Simulation summary

tetragonal Pt4Pd8Ca (space group I4/mmm, No. 139) was studied in r2SCAN, where its real part ε1 of the complex permittivity for 633 nm light equals -12 and its ε″(633 nm) equals 18.
Within r2SCAN, Zr2PdAs2 (space group P63/mmc) is found to have a real part ε1 of the complex permittivity for 633 nm light of 2.5 and an ε″(633 nm) of 19.
Within r2SCAN, YCo2P2 (space group P4/nmm) is found to have a real part ε1 of the complex permittivity for 633 nm light of 5.0 and an ε″(633 nm) of 15.
TaRh2Cu (space group Fm-3m) was studied in r2SCAN, where its real part ε1 of the complex permittivity for 633 nm light equals 5.0 and its ε″(633 nm) equals 12.
SrPd3Rh4O12 (space group Im-3) was studied in r2SCAN, where its real part ε1 of the complex permittivity for 633 nm light equals 8.4 and its ε″(633 nm) equals 7.1.
monoclinic GaSr2SbAs (space group P21/m, No. 11) was studied in r2SCAN+rVV10, where its real part ε1 of the complex permittivity for 633 nm light equals 6.3 and its ε″(633 nm) equals 5.6.
Within r2SCAN, CaIrP (space group I41md) is found to have a real part ε1 of the complex permittivity for 633 nm light of -3.0 and an ε″(633 nm) of 14.
orthorhombic Pt2Ba3Sb3 (space group Cmcm, No. 63) was studied in r2SCAN+rVV10, where its real part ε1 of the complex permittivity for 633 nm light equals 6.7 and its ε″(633 nm) equals 15.
monoclinic TlPtFr (space group C2/m, No. 12) was studied in r2SCAN, where its real part ε1 of the complex permittivity for 633 nm light equals 2.5 and its ε″(633 nm) equals 12.
Within r2SCAN, cubic Rh4InS8 (space group F-43m, No. 216) is found to have a real part ε1 of the complex permittivity for 633 nm light of 13 and an ε″(633 nm) of 7.4.
orthorhombic RhRu3 (space group Pmmn, No. 59) was studied in r2SCAN, where its real part ε1 of the complex permittivity for 633 nm light equals -2.4 and its ε″(633 nm) equals 57.
tetragonal Al2CrW (space group P4mm, No. 99) was studied in r2SCAN, where its real part ε1 of the complex permittivity for 633 nm light equals 23 and its ε″(633 nm) equals 15.
rhombohedral Zn2Ti5C3 (space group R-3m, No. 166) was studied in r2SCAN, where its real part ε1 of the complex permittivity for 633 nm light equals 4.2 and its ε″(633 nm) equals 12.
monoclinic IrTeSe4 (space group C2/m, No. 12) was studied in r2SCAN+rVV10, where its real part ε1 of the complex permittivity for 633 nm light equals 7.6 and its ε″(633 nm) equals 25.
Pt2Al (space group Pmma) was studied in r2SCAN, where its real part ε1 of the complex permittivity for 633 nm light equals -2.9 and its ε″(633 nm) equals 37.
tetragonal Ga3ZnCu4Sr2 (space group P-4m2, No. 115) was studied in r2SCAN, where its real part ε1 of the complex permittivity for 633 nm light equals -13 and its ε″(633 nm) equals 17.